Calculated properties

Calculations on SrCa3MgIn3 (R3m) (R3m order with 25% unlike pairs) with HSE03 (remark: doubtful: it includes the strain energy of another functional's geometry) yield a configurational energy relative to the ordered R3m structure containing 50% unlike pairs of 4.134 meV/atom.
Calculations on SrCa$_{3}$Pt$_{2}$Pd (R3m, rhombohedral) (R3m ordered phase, 25% dissimilar pairs) with r2SCAN+SOC (remark: doubtful: it includes the strain energy of another functional's geometry) yield a configurational energy relative to the ordered R3m structure containing 50% unlike pairs of 6.571 meV/atom.